Calculated properties

Al3Cu2Ca (space group P6/mmm, #191) by r2SCAN meta-GGA => formation energy -0.36 eV per atom
Ba5P4 (space group Cmce, #64) by r2SCAN+rVV10 => formation energy -1.29 eV per atom